Calculated properties

crystal  space group  system  functional  theoretical electronic band gap [eV]  lab value
Zr₂SOH₂Br₂  Pm, no. 6  +2.4% shear, axes [100] and [010]  rev-vdW-DF2  2.27  -
Ga₇P₄As₃  R3m, no. 160  -  PBE0-1/3  3.12  -
Hg₃SiS₂F₆  P-3m1, no. 164  -  DD-r2SCANH  5.44  -
BaCdGeS₄  P2₁/m, no. 11  -  HSE  3.00  BaCdGeS4 (orthorhombic, Fdd2): band gap = 2.58 eV
h-BN  P63/mmc  -  GW (G₀W₀@PBE)  5.09  band gap = 6.0 eV (hexagonal)
MgHg₂ZnTe₄  P-4m2, no. 115  cell parameters taken from CdHg₂ZnTe₄  HSE12  1.39  -
CI₄  Fdd2, no. 43  -  DD-PBE0  2.21  -
KSeO₄  P-1, no. 2  +0.75% uniaxial deformation along [100]  HSE  5.70  -